Formula; Case; Method; Remark; Bader charge of the In atom [e]; Total Bader charge of the ligands [e]; Outward displacement of the In atom [Å]; Length of the In atom's shortest bond to the surface [Å]; Number of the In atom's remaining bonds to the surface
clean (111) surface of bixbyite In2O3; top In atom (originally bonded to 5 O) carrying 2 SCH3 (the surface has 2 H on its O atoms), 1.78 nm² cell; r2SCAN+rVV10; a state may be metastable; 1.80; -0.88; 0.13; 2.06; 4